DFT results

We ran r²SCAN on Co8Sn (space group I4/mmm) and found that its formation energy is 0.07 eV/atom.

When LiZrRuAs (space group F-43m) is calculated with GGA-PBEsol, the formation energy is -0.63 eV/atom.

When NbNi2Si3 (space group P-4m2) is calculated with LDA (remark: doubtful: it includes the strain energy of another functional's geometry), the formation energy is -0.41 eV/atom.

When CdHgZn4S4Se2 (space group Cm) is calculated with GGA-PBEsol, the formation energy is -0.64 eV/atom.